DFT results

Task: estimate the LAK on r2SCAN geometries result for an O atom (bonded to 2 Ga and 1 Zn; 3.60 Å from the defect) at an O vacancy (charge +2; the missing O was bonded to 3 Ga; nearest metals Ga at 1.9 Å, Ga at 2.8 Å, Ga at 2.9 Å, Ga at 3.1 Å and Ga at 3.6 Å) in amorphous Ga-Zn oxide (Ga:Zn = 5:1) (remark: such values missed their lab check; a learned potential made the glass; includes a lasting rearrangement of the glass).
Answer: ¹⁷O C_Q 4.57 MHz

Task: estimate the r2SCAN result for an O atom (neighbours Ga at 1.83 Å (which has 4 O), Ga at 1.84 Å (4 O), Zn at 2.13 Å (4 O); 3.5 Å from the defect) at an O vacancy (charge +2; the missing O was bonded to 1 Ga and 2 Zn; nearest metals Ga at 1.9 Å, Zn at 2.6 Å, Zn at 3.0 Å, Ga at 3.0 Å and Zn at 3.6 Å) in amorphous gallium zinc oxide with an atomic Ga:Zn ratio of 1:2 (remark: such values missed their lab check; a learned potential made the glass).
Answer: ¹⁷O C_Q 5.39 MHz and EFG asymmetry parameter η 0.62

Task: estimate the r2SCAN result for an O atom (bonded to 3 Ga; 2.99 Å from the defect) at interstitial H (charge -1; as a hydroxyl; nearest metals Ga at 2.5 Å, Ga at 2.6 Å, Ga at 3.1 Å, Ga at 3.1 Å and Ga at 3.2 Å) in Ga$_{2}$O$_{3}$ (amorphous) (remark: such values missed their lab check; a learned potential made the glass; metals trap two of the electrons; includes a lasting rearrangement of the glass).
Answer: ¹⁷O C_Q 4.79 MHz and EFG asymmetry parameter η 0.46

Task: estimate the r2SCAN result for an O atom (bonded to 2 Ga and 2 Zn; 2.68 Å from the defect) at interstitial H (charge -1; as H on metal; nearest metals Ga at 1.7 Å, Zn at 1.8 Å, Ga at 2.2 Å, Zn at 3.0 Å and Ga at 3.1 Å) in amorphous gallium zinc oxide with an atomic Ga:Zn ratio of 2:1 (remark: such values missed their lab check; a learned potential made the glass; usually not the lowest form at this charge).
Answer: ¹⁷O C_Q -1.94 MHz and EFG asymmetry parameter η 0.86

Task: estimate the LAK on r2SCAN geometries result for an O atom (bonded to 2 In and 1 Ga; 3.06 Å from the defect) at an O vacancy (charge 0; the missing O was bonded to 3 In and 1 Ga; nearest metals In at 1.7 Å, In at 2.0 Å, Ga at 2.4 Å, In at 2.7 Å and In at 3.6 Å) in amorphous indium gallium oxide with an atomic In:Ga ratio of 3:1 (remark: such values missed their lab check; a learned potential made the glass).
Answer: ¹⁷O C_Q 4.43 MHz

Task: estimate the LAK on r2SCAN geometries result for an O atom (bonded to 2 In, 1 Ga and 1 Zn at 1.82 to 2.52 Å) in amorphous In-Ga-Zn oxide (In:Ga:Zn = 3:2:1) (defect-free, quenched sample 7) (remark: such values missed their lab check; a learned potential made the glass).
Answer: ¹⁷O C_Q -2.85 MHz

Task: estimate the HSE06 on r2SCAN geometries result for an O atom (bonded to 2 In and 1 Ga; 2.86 Å from the defect) at an O vacancy with two H 2.2 and 4.7 Å away (charge +2; as one H on metal and a hydroxyl; the missing O was bonded to 2 In, 1 Ga and 1 Zn; the metals nearest to the vacant site are Zn at 2.0 Å, Ga at 2.1 Å, In at 2.5 Å, In at 2.9 Å and Ga at 3.2 Å) in non-crystalline In–Ga–Zn oxide with [In]:[Ga]:[Zn] = 1:2:1 (remark: such values missed their lab check; a learned potential made the glass).
Answer: ¹⁷O C_Q 4.98 MHz

Task: estimate the HSE06 on r2SCAN geometries result for an O atom (bonded to 3 Ga; 3.66 Å from the defect) at interstitial H (charge +1; as a hydroxyl; nearest metals Ga at 2.3 Å, Ga at 2.5 Å, Ga at 2.7 Å, In at 2.9 Å and In at 3.1 Å) in amorphous In-Ga oxide (In:Ga = 1:5) (remark: such values missed their lab check; a learned potential made the glass).
Answer: ¹⁷O C_Q 4.20 MHz